Calculated properties

The (100) face of AlVO₄ (aluminium orthovanadate) (#119) (5.5 Å thick) was studied in DFT-LDA (remark: doubtful: it includes the strain energy of another functional's geometry), where its E_surf equals 0.94 J m-2.
Within MACE-MPA-0 (machine-learned potential), the (110) face of AgCuNiSn (#216) (6.7 Å thick) is found to have an E_surf of 0.84 J m-2.
Within PBE+D3, the (11-20) face of ordered Sn₀.₂₅Si₀.₂₅Ge₀.₅ (#160) (8.2 Å thick hydrogen-passivated film) is found to have an EA of 3.49 eV.
The (100) face of CdZn₂S₃ (#119) (3.9 Å thick) was studied in HSE06@PBE, where its computed electronic band gap equals 3.38 eV.